Formula & Space group & System & Functional & Quadrupole coupling eQVzz/h of ⁶⁹Ga [MHz] & Net spin on the atom (in its Voronoi cell) [electrons] \\
\hline
wurtzite GaN & P63mc & Zn–Fe defect pair (Zn_Ga–Fe_Ga), charge -1, spin 5/2, about Cs symmetry, nucleus: Ga with 4 N at 1.91 to 1.96 Å, 3.16 Å from the atom with the most spin, mean of 2 alike & PBEsol on HSE06 geometries & -8.55 & 0.019 \\